DFT results

| formula | case | functional | remark | result |
|---|---|---|---|---|
| amorphous O$_{0.6667}$Si$_{0.3333}$ | Ag$_{i}$ center, mean over sites | DFT (r2SCAN) | the same calculation in HSE06 failed its lab check; a learned potential made the glass; only 2 of 6 sites gave a value | transition level above valence band (+2/+1) -0.85 eV |
| amorphous O$_{0.6667}$Ti$_{0.3333}$ | C$_{Ti}$ center, mean over sites | hybrid DFT (HSE06) | this method failed its lab check; a learned potential made the glass; the carrier often lies away from the defect | transition level above valence band (+1/0) 1.14 eV; transition level below conduction band (+1/0) 3.10 eV; transition level above valence band (0/-1) 3.45 eV; transition level below conduction band (0/-1) 0.79 eV; transition level above valence band (-1/-2) 3.69 eV; transition level below conduction band (-1/-2) 0.55 eV |
| amorphous O$_{0.6667}$Zr$_{0.3333}$ | Pd$_{Zr}$ center, mean over sites | DFT (r2SCAN) | the same calculation in HSE06 failed its lab check; a learned potential made the glass | transition level above valence band (0/-2) 1.38 eV; transition level above valence band (-2/-4) 2.90 eV |
| amorphous Si–N (42.9 at.% Si and 57.1 at.% N) | Br$_{i}$ center, mean over sites | DFT (r2SCAN) | the same calculation in HSE06 failed its lab check in oxides; a learned potential made the glass | transition level above valence band (+1/0) 0.53 eV; transition level above valence band (0/-1) 0.66 eV; transition level above valence band (+1/-1) 0.60 eV |
| amorphous O$_{0.7143}$Ta$_{0.2857}$ | C$_{i}$ center, mean over sites | hybrid DFT (HSE06) | this method failed its lab check; a learned potential made the glass | transition level above valence band (-1/-2) 3.72 eV; transition level below conduction band (-1/-2) 1.16 eV; transition level above valence band (-2/-3) 4.38 eV; transition level below conduction band (-2/-3) 0.50 eV; transition level above valence band (-3/-4) 3.53 eV; transition level below conduction band (-3/-4) 1.35 eV |
| amorphous O$_{0.6667}$Hf$_{0.3333}$ | Cl$_{i}$ center, mean over sites | DFT (r2SCAN) | the same calculation in HSE06 failed its lab check; a learned potential made the glass | transition level above valence band (+1/0) 1.11 eV; transition level above valence band (0/-1) 0.50 eV; transition level above valence band (+1/-1) 0.80 eV |
| amorphous Si$_{0.4}$N$_{0.4}$O$_{0.2}$ | Se$_{N}$ center, mean over sites | DFT (r2SCAN) | the same calculation in HSE06 failed its lab check in oxides; a learned potential made the glass | transition level above valence band (+2/+1) -0.41 eV; transition level above valence band (+1/0) 2.31 eV; transition level above valence band (0/-1) 1.80 eV; transition level above valence band (+1/-1) 2.05 eV |
| amorphous InGaZnO4 | Re on In's site, mean over sites | hybrid DFT (HSE06) | this method failed its lab check; a learned potential made the glass; only 1 of 6 sites gave a value | transition level above valence band (0/-1) 2.91 eV; transition level below conduction band (0/-1) -0.21 eV; transition level above valence band (+1/-1) 3.11 eV; transition level below conduction band (+1/-1) -0.41 eV |